mBEEF gives Nb substituting for Ta (next to 5 Ta and 3 W) in Ta4W3 (R-3m) (1 in 16) (remark: doubtful: it includes the strain energy of another functional's geometry) a substitutional energy of -0.03 eV. PBEsol gives tellurium incorporated on the arsenic sublattice (site 6 of 8) in ordered Ga₀.₇₅Al₀.₂₅As (P3m1) (1 in 24) (remark: doubtful) a substitutional energy of 0.80 eV. r2SCAN predicts that nitrogen incorporated on the oxygen sublattice (site 4 of 8) in ordered Hf₀.₇₅Ti₀.₂₅O₂ (Pm) (1 in 32) has a substitutional energy of 5.03 eV. PBEsol predicts that phosphorus incorporated on the sulfur sublattice in hafnium(IV) sulfide (I4₁/amd) (1 in 16) (remark: doubtful) has a substitutional energy of 2.69 eV. PBEsol predicts that Ge substituting for Ga in Ti3GaCN (P-3m1) (1 in 8) has a substitutional energy of -0.28 eV. OFR2 gives indium incorporated on the cadmium sublattice in CdSnAsSb (R3m) (1 in 7) (remark: doubtful: it includes the strain energy of another functional's geometry) a substitutional energy of -0.10 eV. HSE06 predicts that zirconium incorporated on the tantalum sublattice (site 2 of 3) in TiTa₅Al₂C₄ (P3̄m1) (1 in 20) has a substitutional energy of -0.19 eV. HSE06 predicts that N substituting for B in GdRu3B2 (P6/mmm) (1 in 12) has a substitutional energy of 1.20 eV. r2SCAN gives silver incorporated on the ruthenium sublattice in La₂RuCo₃ (P6₃/mmc) (1 in 6) a substitutional energy of 0.70 eV. SevenNet-0 (machine-learned potential) predicts that S substituting for N (site 2 of 4) in Hf3Zr5N8 (P-1) (1 in 16) has a substitutional energy of 1.86 eV. HSE06 predicts that Ca substituting for Mg in MgRhSb (F-43m) (1 in 8) has a substitutional energy of 0.00 eV. SevenNet-l3i5 (machine-learned potential) gives nitrogen incorporated on the sulfur sublattice (site 1 of 3) in Pb₅SnS₃Se₃ (Pmm2) (1 in 12) a substitutional energy of 3.02 eV.